First-principles data

Calculations on Sc3NiIn in P6_3/mmc with r2SCAN yield a ratio of absorption cross-section to particle volume for a small sphere suspended in water at wavelengths of 400 to 700 nm of 16 μm²/μm³ and a ratio of absorption cross-section to particle volume for a small sphere suspended in water at wavelengths of 700 to 1350 nm of 5.5 μm²/μm³.
Calculations on ScWIr6 in P4/mmm with r2SCAN yield a ratio of absorption cross-section to particle volume for a small sphere suspended in water at wavelengths of 400 to 700 nm of 6.7 μm²/μm³ and a ratio of absorption cross-section to particle volume for a small sphere suspended in water at wavelengths of 700 to 1350 nm of 3.5 μm²/μm³.